Simulation summary

r2SCAN run on alpha-quartz SiO2, Al–S complex (AlSi–SO), defect charge +3, C1 point symmetry (remark: the structure may be metastable in r2SCAN) finished: smallest bond length r(S–O) at the defect centre = 1.571 Å, net spin magnetic moment = 0 μ_B
r²SCAN+rVV10 run on ZrO2(-111) (monoclinic, hydroxylated, bridging OH at 4.5 nm⁻²), S atom (in OS; bonded to O, and to 2 O of the surface) of reacted SOCl2 (split into OS (on O and Zr), HCl (with H from the slab, on Zr) and Cl (on Zr)), surface coverage 0.75 nm⁻² (remark: other products may be lower) finished: sulfur–oxygen bond length = 1.50 Å, shortest S–O_surf bond distance = 1.56 Å, largest S(adsorbate)–O(surface) bond distance = 1.63 Å, z − z(top heavy atom of the adsorbate-free surface) = 0.8 Å